According to rev-vdW-DF2//r2SCAN+rVV10, the reaction CH3* → CH3(g) (desorption of a radical) at a surface As atom on otherwise clean AlAs(001)-c(4×4)β (a neighbouring As bears nothing, the dimer is the middle one of its block, 1.28 nm² cell) (remark: not checked against measurements) has an energy of desorption of 1.38 eV.